First-principles data

MgHfNbC (P2/m, No. 10) (1 + 1 superlattice) was studied in HSE06, where its cell volume per atom equals 16.9 Å3/atom.
Within r²SCAN, Ta2WAl (P4/mmm, No. 123) is found to have a cell volume per atom of 16.8 Å3/atom.
Within r²SCAN, Ti4CdAu (P4/mmm) (1 + 1 superlattice) is found to have a cell volume per atom of 17.6 Å3/atom.
ordered Hf0.5Zr0.5Ge (P2_1/m, No. 11) (4 + 4 superlattice) was studied in SevenNet-l3i5 (machine-learned potential), where its cell volume per atom equals 18.8 Å3/atom.